HSE06 ΔSCF on r2SCAN+rVV10 geometries run on amorphous Al2O3 with 7.2 OH per nm², N atom (bonded to 2 C and Zr, and to Al of the surface) of intact adsorbed Zr(NMe2)4, coverage 0.45 per nm² (remark: not checked against measurements; one small patch, and a learned potential made the glass; the surface is metastable, as it has a lower form; at best metastable, as a reacted form is lower) finished: core-level N 1s binding-energy shift (relative to N bonded to 2 C and Zr in gaseous Zr(NMe2)4) = 0.54 eV
HISS run on Al_In near the a-Al2O3/a-In3GaZn2O8 interface, within a-In3GaZn2O8, 2.3 Å beyond interface 1, first shell of 5 O (remark: one site in one model; involves a charge at which the stack's own anions bond to each other; the same calculation in HSE06 missed its lab check) finished: effective correlation energy U (charge +1) = -0.41 eV
PBEsol ΔSCF on r2SCAN+rVV10 geometries run on pristine iridium (111) substrate, C atom (in CO; bonded to O, and to Ir of the surface; one of 2 alike) of reacted dicobalt hexacarbonyl tert-butylacetylene (split into C10H9Co2O4 (on Ir), 2 × CO (on Ir) and H (on Ir)), at a coverage of 0.63/nm² (remark: its lab check passed, but had no case like this; other products may be lower) finished: core-level C 1s binding energy (from the Fermi level, calibrated to one measured line) = 286.29 eV
r2SCAN+rVV10 run on isolated slab with 6 metal-atom layers built from bulk P42/nmc HfO2 in the (101) orientation, indexed on a 3.6 × 3.6 × 5.2 Å cell, with 2 H2O taken up on each face, doped with 1 La for Hf and 1 interstitial H per 45 Å² cell, dopants in the middle layers (remark: not checked against measurements; sensitive to the arrangement of H) finished: mean change on doping in the bond vectors of cation layer 1 (counted from the face with the higher vacuum level before doping) = 0.05 Å, mean change on doping in the bond vectors of cation layer 2 (counted from the face with the higher vacuum level before doping) = 0.12 Å, mean change on doping in the bond vectors of cation layer 3 (counted from the face with the higher vacuum level before doping) = 0.24 Å, mean change on doping in the bond vectors of cation layer 4 (counted from the face with the higher vacuum level before doping) = 0.36 Å, mean change on doping in the bond vectors of cation layer 5 (counted from the face with the higher vacuum level before doping) = 0.12 Å, mean change on doping in the bond vectors of cation layer 6 (counted from the face with the higher vacuum level before doping) = 0.05 Å